DFT results

indium(III) phosphide (InP), -2.25% (110) biaxial strain by TM => calculated band gap 0.85 eV; vs experimental value: unstrained InP (zincblende, F-43m): band gap = 1.41 eV (0 K)
C11b Cr2Al in I4/mmm, -0.8% biaxial strain in the (110) plane by optB88-vdW => calculated band gap 0.00 eV
MgCd3Sn2O8 in R-3m by HISS => calculated band gap 3.01 eV
CdIn2SnN4 in I-42m by DFT-PBEsol => calculated band gap 0.00 eV
SrYCuSe3 in Cmcm by optB88-vdW => calculated band gap 1.11 eV
Mg2ZrO4 in Imma by DFT-HSE06 => calculated band gap 5.51 eV
Nb4W2Mo3 in P-3m1 by DFT-HSE06 => calculated band gap 0.00 eV
cubic perovskite cesium calcium chloride by GW (G0W0@HSE06) => calculated band gap 8.45 eV
SnSi6C in P3m1, at 5 GPa by DFT-r2SCAN => calculated band gap 0.00 eV
aluminium vanadate (AlVO4) in C2/m by HSE12 => calculated band gap 4.62 eV
wurtzite boron phosphide, (0001)-plane biaxial strain: -3%, cell clamped out of plane by TASK => calculated band gap 0.78 eV; vs experimental value: unstrained BP (phase not stated): band gap = 2.1 eV (approximate value)
Ba2Ni2Pt in P-3m1 by DFT (LDA) => calculated band gap 0.00 eV
MgPtPd2 in P4/mmm by optB88-vdW => calculated band gap 0.00 eV
Y2H2O2SeS in Pm, in the In2H2O2SeS lattice by DFT-HSE06 => calculated band gap 3.25 eV
Ca2SnGeSe4 in P2/m, (001)-plane biaxial strain: -2.25%, cell clamped out of plane by DFT-PBEsol => calculated band gap 0.86 eV
wurtzite cadmium sulphide in P63mc, (11-20)-plane biaxial strain: +1.5%, cell clamped out of plane by DFT-HSE06 => calculated band gap 2.03 eV; vs experimental value: unstrained CdS (wurtzite, P63mc): band gap = 2.41 eV (direct)
SrNi2Zn3 in P6/mmm by DFT-PBEsol => calculated band gap 0.00 eV
Cu3AsS4 in P-43m, (001)-plane biaxial strain: +2.4%, cell clamped out of plane by DFT-HSE06 (remark: doubtful) => calculated band gap 0.36 eV; vs experimental value: unstrained Cu3AsS4 (enargite, Pmn21): band gap = 1.28 eV
KScSe2 in R-3m by DD-r2SCANH => calculated band gap 2.83 eV
ordered InP0.8Sb0.2 in I-4m2, -2% (001) biaxial strain by HSE12 => calculated band gap 0.95 eV
Pb6CdSe7 in I4/mmm, +1% (110) biaxial strain by DFT-HSE06 => calculated band gap 1.02 eV
NaAgF6 in R-3, +1% [1-100] uniaxial strain by DFT (LDA) => calculated band gap 1.10 eV
Cu2HgGeTe3Se in Cm by DFT-r2SCAN => calculated band gap 0.00 eV
H in I4/mmm, at 3 GPa by HSE06+D3 (remark: doubtful: two programs disagree under rVV10) => calculated band gap 9.41 eV; vs experimental value: H2 (solid, P63/mmc) at ambient pressure: band gap = 15.0 eV (solid molecular hydrogen)